| Crystal | Space group | Case | Theory | ΔHf [eV per atom] | measured |
|---|---|---|---|---|---|
| TlZrS2 | P63/mmc | no spin | r²SCAN | -1.3 | - |
| orthorhombic PbO2 | Pnma, No. 62 | - | PBE | -0.7 | PbO2 (rutile, P42/mnm): formation enthalpy = -277 kJ/mol, or -0.957 eV/atom (298 K) |
| monoclinic AgTcCl6 | Pc, No. 7 | - | r2SCAN+rVV10 | -0.9 | - |
| rhombohedral MnCr3Te6 | R-3, No. 148 | - | PBE | -0.2 | - |
| orthorhombic RbOH·H2O | Cmc21, No. 36 | - | r2SCAN+rVV10 | -1.3 | RbOH(H2O) (phase not stated): formation enthalpy = -177.8 kcal/mol (298 K) |
| monoclinic KCaScS3 | P21/m, No. 11 | - | r2SCAN+rVV10 | -2.1 | - |
| monoclinic Sc5SbS5Cl8 | Pm, No. 6 | - | r2SCAN+rVV10 | -2.0 | - |
| ScNiSi | P4/nmm | - | r²SCAN | -0.8 | - |